Simulation summary

formula; system; method; remark; QCC C_Q for In-115 [MHz]
amorphous InGaZnO₄ cooled from the melt at 270 K/ps; In atom (bonded to 6 O at 2.07 to 2.31 Å), defect-free, melt-quenched sample 5; LAK on r²SCAN geometries; "such values missed their lab check, which had only other elements; a learned potential made the glass; the sign means little, as η is near 1"; -161